Calculated properties

cubic NbAlSr₂O₆ (Fm3̄m); PBEsol; enthalpy of formation: -3.15 eV per atom
orthorhombic Ga₃In₂P₃Se₃ (Pmm2); PBEsol; lowest zone-centre optic mode frequency (negative when imaginary): 16.54 cm⁻¹